Calculated properties

r2SCANh run on HfTiGe2O8 (Pmmm), N atom occupying an O lattice site (next to 2 Ge and 1 Ti), 1/32 substitution finished: calculated largest energy gap near the Fermi level = 2.749 eV, calculated HOMO-LUMO energy gap ΔE_HL = 2.749 eV, net spin magnetization integrated over the cell = 1 μ_B, maximum local spin moment = 0.762 μ_B